{"formula": "Ti5Pd", "sg": "P4/mmm", "xc": "PET-OMAD-S (machine-learned potential)", "remark": "doubtful: it relaxed to a cell whose proportions differ from the given one's by over 8%", "lowest ω_opt(Γ) (< 0 if imaginary) [cm⁻¹]": 100.3}
{"formula": "TaW2Mo5", "sg": "I4/mmm", "xc": "DFT (LDA)", "DOS within ~0.2 eV of EF [states/eV per atom]": 0.504}
{"formula": "WRu2Cu", "sg": "Fm-3m", "xc": "HISS", "lowest ω_opt(Γ) (< 0 if imaginary) [cm⁻¹]": 144.1}
{"formula": "CdSiSb2", "sg": "I-42d", "xc": "WC", "enthalpy of formation [eV per atom]": 0.1}
{"formula": "RbLiSO4", "sg": "F-43m", "xc": "rMGGAC", "theoretical energy band gap [eV]": 6.2}
{"formula": "ZrNi2Ag3", "sg": "P6/mmm", "xc": "DFT-PBEsol", "c33 [GPa]": 231.5, "c44 [GPa]": 43.63, "ν (Hill average)": 0.337, "longitudinal sound velocity vl (polycrystalline) [km s⁻¹]": 4.861, "shear sound speed (polycrystalline) [km s⁻¹]": 2.408, "elastic-constant Debye temperature TD [K]": 318.1}
{"formula": "Pt3Pd", "sg": "Cmmm", "case": "in the unit cell of Pt3Cu", "xc": "DFT (LDA)", "DOS within ~0.2 eV of EF [states/eV per atom]": 1.661, "average electron speed at the Fermi level [10⁵ m/s]": 3.609}
{"formula": "Cu2AlBSe4", "sg": "I-4", "xc": "r2SCAN+D4", "lowest ω_opt(Γ) (< 0 if imaginary) [cm⁻¹]": 68.83, "average high-frequency dielectric constant": 7.825, "long-wavelength refractive index n∞ averaged over polarisation directions": 2.797}
{"formula": "α-ThSi2-type LaSi2", "xc": "DFT-r2SCAN", "remark": "without LO-TO splitting", "ω_max(Γ) [cm⁻¹]": 426}
{"formula": "K6B2AsP3", "sg": "P1", "xc": "HISS", "theoretical energy band gap [eV]": 2.5}
{"formula": "CsKLi2S2", "sg": "P4mm", "xc": "DD-RSH-CAM", "theoretical minimum direct energy gap [eV]": 4.494}
{"formula": "Ti2RuSi2", "sg": "Immm", "case": "-0.8% biaxial strain in the (001) plane", "xc": "r2SCAN+SOC", "DOS within ~0.2 eV of EF [states/eV per atom]": 0.596, "strain energy per atom [meV per atom]": 2.766, "mean biaxial stress (tension positive) [GPa]": -3.850}
{"formula": "CaN6", "sg": "Fddd", "xc": "optB88-vdW", "remark": "doubtful: it includes the strain energy of another functional's geometry", "enthalpy of formation [eV per atom]": -0.3, "expt.": "formation enthalpy = 3.5 kcal/mol (298 K)"}
{"formula": "V2Mn3Al", "sg": "Cmmm", "case": "+1.6% [100] uniaxial strain", "xc": "r2SCAN+rVV10", "remark": "doubtful", "net spin moment [μB/atom]": 0.7}
{"formula": "PdCu2Sn2", "sg": "P-6m2", "xc": "PET-MAD-S 1.6 (machine-learned potential)", "average volume per atom [Å³ per atom]": 18}
{"formula": "Fe3NiB2", "sg": "Fmm2", "xc": "HISS", "net spin moment [μB/atom]": 1.4}
{"formula": "Sr3Ca3CoCu2Al3", "sg": "Cm", "case": "at p = 0.5 GPa", "xc": "DFT-r2SCAN", "distance from Sr to its farthest first-shell neighbor [Å]": 3.369, "volume change [%]": -2.103}
{"formula": "LaBiAl2O6", "sg": "Imm2", "case": "+3% [100] uniaxial strain", "xc": "DFT-HSE06", "theoretical minimum direct energy gap [eV]": 5.057, "strain energy per atom [meV per atom]": 8.877, "tension-positive uniaxial stress [GPa]": 8.499}
{"formula": "Zn4SSe3", "sg": "P3m1", "case": "-1.5% biaxial strain parallel to (0001)", "xc": "DFT-r2SCAN", "remark": "without LO-TO splitting", "ω_max(Γ) [cm⁻¹]": 320}
{"formula": "GeZr4S3Se7", "sg": "P3m1", "xc": "r2SCAN+D3(BJ)", "remark": "doubtful: the gap is so narrow that the bands may be crossed or inverted", "theoretical minimum direct energy gap [eV]": 0.788}
{"formula": "Pb2CdS2Se", "sg": "Cm", "case": "+3% (001) biaxial strain, out-of-plane dimension fixed", "xc": "DFT-PBEsol", "remark": "doubtful", "average high-frequency dielectric constant": 12.59, "long-wavelength refractive index n∞ averaged over polarisation directions": 3.548}
{"formula": "Cd3ZnTe4", "sg": "Pmm2", "xc": "DFT-PBEsol", "remark": "doubtful", "total (electronic + ionic) dielectric constant": 12}
{"formula": "PdNi2Ga", "sg": "P4/mmm", "case": "+0.8% biaxial strain in the (110) plane", "xc": "DFT-HSE06", "remark": "doubtful: it relaxed to a cell whose proportions differ from the given one's by over 8%", "lowest ω_opt(Γ) (< 0 if imaginary) [cm⁻¹]": 105.7}
{"formula": "PtPbAsO6", "sg": "P312", "xc": "DFT-HSE06", "remark": "without LO-TO splitting", "ω_max(Γ) [cm⁻¹]": 668}
{"formula": "Zr2TaRu6Sn3", "sg": "Cmmm", "xc": "rev-vdW-DF2", "remark": "doubtful: it includes the strain energy of another functional's geometry", "enthalpy of formation [eV per atom]": -0.2}
{"formula": "L12-ordered NiPt3", "xc": "MN15-L", "remark": "doubtful: the run may have ended in a false, metastable or unconverged electronic or spin state", "DOS within ~0.2 eV of EF [states/eV per atom]": 2.021, "average electron speed at the Fermi level [10⁵ m/s]": 2.363}
{"formula": "Sn2PbSi", "sg": "I-42d", "xc": "optB88-vdW", "DOS within ~0.2 eV of EF [states/eV per atom]": 0.086}
{"formula": "RaSrBiAsO6", "sg": "R3", "xc": "DFT-HSE06", "density ρ [g/cc]": 8.071, "average nearest-neighbor distance [Å]": 2.077, "unit-cell edge length a [Å]": 5.894, "c [Å]": 14.23, "average distance from the Ra site to its 9 nearest neighbors [Å]": 2.894}
{"formula": "In2GaTeSe2", "sg": "P3m1", "case": "-1.6% [11-20] uniaxial strain", "xc": "r2SCAN+D3(BJ)", "average volume per atom [Å³ per atom]": 30}
{"formula": "Zr2S", "sg": "P63/mmc", "case": "-1.5% [0001] uniaxial strain", "xc": "GFN1-xTB (tight binding)", "remark": "without LO-TO splitting", "ω_max(Γ) [cm⁻¹]": 165}
{"formula": "Lu2Cl3I3", "sg": "P-6", "xc": "DFT (LDA)", "remark": "doubtful", "CBM effective mass [m_0]": 0.70}
{"formula": "Na2Al2Po3Te", "sg": "Fmm2", "xc": "PET-MAD-S 1.6 (machine-learned potential)", "average volume per atom [Å³ per atom]": 31}